First-principles data

Task: estimate the DFT (r2SCAN) result for Ta6NbAl in Pmm2.
Answer: electron group velocity at the Fermi surface 2.76 10⁵ m/s

Task: estimate the DFT (r2SCAN) result for LiCo2Ge in Fm-3m, No. 225.
Answer: electron group velocity at the Fermi surface 5.61 10⁵ m/s

Q: What does DFT (r2SCAN) give for Zr3In4 in P4/mbm?
A: The electron group velocity at the Fermi surface is 2.35 10⁵ m/s.

Q: What does DFT (r2SCAN) give for Sc2Zr5Cd9 in P4/mmm, No. 123?
A: The electron group velocity at the Fermi surface is 2.62 10⁵ m/s.

Q: What does DFT (r2SCAN) give for La3ThPt3 in R-3c, No. 167?
A: The electron group velocity at the Fermi surface is 2.33 10⁵ m/s.

Task: estimate the DFT (r2SCAN) result for Lu3Sc3Ru2 in C2, No. 5.
Answer: electron group velocity at the Fermi surface 1.76 10⁵ m/s

Q: What does DFT (r2SCAN) give for BaCu3TeS2 in Ama2, No. 40?
A: The electron group velocity at the Fermi surface is 3.01 10⁵ m/s.

Q: What does DFT (r2SCAN) give for Y5Ir2Bi in I4/mcm, No. 140?
A: The electron group velocity at the Fermi surface is 2.36 10⁵ m/s.

Q: What does DFT (r2SCAN) give for ThPdIn in P-62m?
A: The electron group velocity at the Fermi surface is 3.76 10⁵ m/s.

Q: What does DFT (r2SCAN) give for Th3Ir in I-42m?
A: The electron group velocity at the Fermi surface is 2.18 10⁵ m/s.

Task: estimate the DFT (r2SCAN) result for KPt2Cu2Sb2 in R-3m, No. 166.
Answer: electron group velocity at the Fermi surface 7.00 10⁵ m/s

Task: estimate the DFT (r2SCAN) result for Zr8Ti2Sb7 in P312, No. 149.
Answer: electron group velocity at the Fermi surface 2.23 10⁵ m/s

Task: estimate the DFT (r2SCAN) result for Y2Re2C3 in C2/m, No. 12.
Answer: electron group velocity at the Fermi surface 4.22 10⁵ m/s

Q: What does DFT (r2SCAN) give for La3Ru in Pnma?
A: The electron group velocity at the Fermi surface is 1.92 10⁵ m/s.

Task: estimate the DFT (r2SCAN) result for YTh2Pd2 in R-3, No. 148.
Answer: electron group velocity at the Fermi surface 2.07 10⁵ m/s

Task: estimate the DFT (r2SCAN) result for VTc in Pm-3m.
Answer: electron group velocity at the Fermi surface 6.90 10⁵ m/s